Calculated properties

compound  symmetry  system  theory  remark  E_surf [J/m^2]
Ru₄FeGa₅(110) slab  P4/mmm  thickness t = 6.3 Å  MACE-MPA-0 (machine-learned potential)  -  1.54
Sb₄Se₃Te₃(010) slab  Immm  thickness t = 12.1 Å  DFT (LDA)  doubtful: it includes the strain energy of another functional's geometry  0.27
Ca₃InN₃(0001) slab  P6₃/m  thickness t = 5.0 Å  DFT (LDA)  doubtful: it includes the strain energy of another functional's geometry  0.76
SrNbO₃(100) slab  Pnma  thickness t = 5.7 Å  hybrid DFT (HSE06)  doubtful: it includes the strain energy of another functional's geometry  1.15
Rh₂Ga₂Ge(10-10) slab  P-3m1  thickness t = 3.6 Å  AM05  doubtful: it includes the strain energy of another functional's geometry  1.72
Cs₂TeCl₄Br₂(100) slab  I4/mmm  thickness t = 15.1 Å  DFT (LDA)  doubtful: it includes the strain energy of another functional's geometry  0.15
ZrPd₄Al₃(10-10) slab  R-3m  thickness t = 6.3 Å  DFT (r2SCAN)  doubtful: it includes the strain energy of another functional's geometry  1.67
BaMg2P2O8  P-3  (10-11) surface, 4.0 Å film  DFT-PBEsol  -  0.49